Formula; Space group; System; Method; Remark; Result
amorphous 4:2:3 indium-gallium-zinc oxide; -; O atom (bonded to 1 In and 3 Zn at 1.97 to 2.14 Å), defect-free, quenched sample 6; HSE06 on r2SCAN geometries; "such values missed their lab check; a learned potential made the glass"; C_Q(¹⁷O) 2.61 MHz
clean (110) facet of Mo; -; "(diisopropylamino)silane adsorbed on a full inhibitor layer of aniline (bound by aniline → C6H6N* + ½ H2; 2.6 per nm²), less one molecule per cell,, 1.54 nm² cell, gas at 10 Pa"; transition-state theory on optB88-vdW//r2SCAN+rVV10; "not checked against measurements; with estimated vibrations"; log10 of the equilibrium fractional coverage of the molecular (non-dissociated) precursor state at 250 °C, ignoring its reactions 0.0
the gas-phase dissociative ionization e⁻ + ZrOF → ZrF + O⁺ + 2 e⁻; -; -; PBE0-D3(BJ)//ωB97X-D3(BJ); "not checked against measurements; a ground state's spin is unsure"; thermochemical reaction threshold ΔE(0 K) 21.58 eV
Si (silicon); -; substitutional Mg atom, charge -1, spin 1/2, about C3v symmetry, nucleus: Mg with 4 Si at 2.49 to 2.66 Å, part of the defect, 2.66 Å from the atom with the most spin; HSE; the isotropic part lacks core polarization; "isotropic HFCC of magnesium-25 3.52 MHz; ²⁵Mg axial hyperfine parameter b (A∥ = a + 2b) -3.13 MHz"
reactant complex of the gas-phase oxidative addition Ru(dmbd)(CO)2 + CH3OH → RuH(CH3O)(dmbd)(CO)2; -; "singlet; dmbd: 2,3-dimethylbutadiene"; ωB97X-D3(BJ); -; "entropy relative to the separated reactants at 298 K and 1 bar -165.1 J/(mol K); sum of Hirshfeld charges on the atoms of the first reactant -0.16 e"
InGaZnO4 in a low-density amorphous state at 4.75 g/cm³; -; "O atom (bonded to 1 Ga and 2 Zn; 3.21 Å from the defect) at interstitial H (charge +1; as a hydroxyl; nearest metals Zn at 2.3 Å, Zn at 2.4 Å, In at 2.6 Å, Zn at 2.7 Å and Ga at 2.9 Å)"; HSE06 on r2SCAN geometries; "such values missed their lab check; a learned potential made the glass; the sign means little, as η is near 1"; C_Q(¹⁷O) -5.04 MHz
vanadium on W's site beside C on S's site in free-standing monolayer 2H-WS2; -; -; rev-vdW-DF2; not checked against measurements; formation energy when neutral (from bcc V, graphite, bcc W and α-S) 3.64 eV
amorphous In-Ga-Zn oxide (In:Ga:Zn = 1:3:2); -; "O atom (bonded to 1 In, 1 Ga and 1 Zn; 3.40 Å from the defect) at interstitial H (charge -1; as a hydroxyl; nearest metals Zn at 2.4 Å, Zn at 2.5 Å, Ga at 2.5 Å, Zn at 2.8 Å and In at 3.1 Å)"; HSE06 on r2SCAN geometries; "such values missed their lab check; a learned potential made the glass; metals trap two of the electrons, and in HSE06 such forms are almost never as stable as charge +1; includes a lasting rearrangement of the glass"; C_Q(¹⁷O) 5.75 MHz
organosilicate glass (SiCOH) with CH3/Si = 1 (Si22C22O33H66 model); -; reaction Si-CH3 + HF → Si-F + CH4 of one molecule with one Si-CH3 bond, at the bond with the lowest transition state found; r2SCAN on r2SCAN+rVV10 geometries; "barely checked against measurements; the glass is a bond-switching model; probably about 0.2 eV too low, to judge by coupled cluster on molecules"; activation energy E_a from the lowest-energy pre-reaction state at the bond 1.75 eV
a Si dangling bond (backed by three N) near the interface of Si3N4 on the polar faces of GaN; -; 5.1 Å into the amorphous Si3N4 from interface 2, the N face, (000-1), of GaN against Si3N4, total charge 0, reaction: Si-H → bare Si + H on a nearby anion; r2SCAN + harmonic transition-state theory; "one path at one site in one model; only H's modes are counted; no tunnelling; not checked against measurements"; "forward kinetic isotope effect, k_H/k_D, at 125 °C 2.0; forward kinetic isotope effect, k_H/k_D, at 400 °C 1.7; ratio of reverse rate constants for H and D, k_r(H)/k_r(D), at 125 °C 3.9; ratio of reverse rate constants for H and D, k_r(H)/k_r(D), at 400 °C 2.4"
alpha-alumina; -; substitutional Cl impurity at the O site neighboring an Al vacancy, charge -1, spin 1/2, about C1 symmetry, nucleus: Al with 6 O at 1.82 to 1.99 Å, 1.93 Å from the atom with the most spin; PBEsol on HSE06 geometries; -; Voronoi spin population of the atom -0.003 electrons
amorphous 1:2:1 indium-gallium-zinc oxide; -; "Ga atom (with a share of the trapped electrons; neighbours O at 1.86, 1.99, 2.03 and 2.07 Å; nearest metal Ga at 2.61 Å; 1.84 Å from the defect) at an O vacancy (charge 0; the missing O was bonded to 3 Ga; nearest metals Ga at 1.6 Å, Ga at 1.8 Å, Ga at 2.4 Å, Zn at 2.7 Å and Ga at 3.5 Å)"; r²SCAN; a learned potential made the glass; additional s electron count in the atom's sphere compared with its defect-free value 0.05
bare CoSi2(111), ending in a Si-Co-Si trilayer; -; C atom (bonded to O and S, and to Co of the surface) of intact adsorbed COS, coverage 0.91 per nm²; r2SCAN ΔSCF on r2SCAN+rVV10 geometries; "not checked against measurements; at best metastable, as a reacted form is lower"; "C 1s core-electron binding energy shift (ΔCEBE) from the C with bonded neighbours O and S in COS vapour, once the pre-adsorption work function is added to the surface value -4.57 eV; initial-state part of the C 1s shift (relative to C bonded to O and S in gaseous COS, after adding the adsorbate-free surface's work function) 0.09 eV; final-state (screening) part of the C 1s shift (relative to C bonded to O and S in gaseous COS, after adding the adsorbate-free surface's work function) -4.66 eV"
amorphous 1:3:6 indium-gallium-zinc oxide; -; O atom (bonded to 1 Ga and 3 Zn at 1.97 to 2.05 Å), defect-free, quenched sample 4; r2SCAN with semicore states; "such values missed their lab check; a learned potential made the glass"; C_Q(¹⁷O) 1.48 MHz
ZrO2 (zirconia); Pca2_1, no. 29; substitutional C impurity at the Zr site; HSE; -; "nearest-neighbor C-O distance (charge state +4) 1.24 angstrom; C dopant offset from the lattice site at q = +4 1.16 angstrom; nearest-neighbor C-O distance (charge state +2) 1.27 angstrom; C dopant offset from the lattice site at q = +2 1.31 angstrom; nearest-neighbor C-O distance (charge state 0) 1.28 angstrom; C dopant offset from the lattice site at q = 0 1.29 angstrom"
ZrO2 (polar orthorhombic, Pca2_1) with Ge on 6.25% of cation sites, dopants filling adjacent cation planes in turn, the planes perpendicular to the orthorhombic c axis of the polar phase; -; stress-free, Zr30Ge2O64 cell, lowest unconstrained path found for polarization reversal in 32 formula units; GGA-PBEsol; not checked against measurements; ferroelectric switching barrier 4.6 meV per formula unit